Calculated properties

Formula & Symmetry & Case & Functional & Remark & ΔE vs. Cm order [meV atom⁻¹] \\
\hline
WMoN2 & Pnnm & - & DFT-PBEsol & doubtful: it includes the strain energy of another functional's geometry & 5.407 \\
Ge2Sb2Te5 & P-1 & P-1 order with 50% unlike pairs & HSE03 & doubtful: it includes the strain energy of another functional's geometry & -0.896 \\
Zn2VAsO7 & C2/m & C2/m order with 0% unlike pairs & PBE0 & doubtful: it includes the strain energy of another functional's geometry & 11.62 \\
SnGe3Se4 & R3m & - & SevenNet-l3i5 (machine-learned potential) & - & 6.777 \\
Nb4As3P & P1 & P1 order with 38% unlike pairs & DFT-PBEsol & - & 0.282 \\
Ge2BiSbTe5 & P1 & P1 order with 33% unlike pairs & LAK & doubtful: it includes the strain energy of another functional's geometry & 3.915 \\
SnGe2Te3 & P1 & P1 order with 50% unlike pairs & optB88-vdW & - & -1.600 \\
In2GeSiO7 & C2/m & C2/m order with 0% unlike pairs & MACE-MPA-0 (machine-learned potential) & - & 1.404 \\
Sn2Sb2Te5 & P-1 & P-1 order with 39% unlike pairs & MS2 & doubtful: it includes the strain energy of another functional's geometry & 5.598 \\
GaAlAs2 & Cc & - & DFT-PBEsol & - & 0.001 \\
SnC8Si & P1 & P1 order with 60% unlike pairs & DFT-r2SCAN & doubtful: it includes the strain energy of another functional's geometry & 26.89 \\
Hg2SSe & Pmn2_1 & - & DFT-PBEsol & - & -1.095 \\
Ga3PAs2 & Cm & Imm2 order & DFT-PBEsol & - & -2.094 \\
MgZnO2 & P3m1 & - & rigid-ion Morse (force field) & - & 0.608 \\
InGa2AlSb4 & P1 & P1 order with 67% unlike pairs & rSCAN & doubtful: it includes the strain energy of another functional's geometry & 0.023 \\
GaAl2Sb3 & Cc & - & SCAN & doubtful: it includes the strain energy of another functional's geometry & 0.188 \\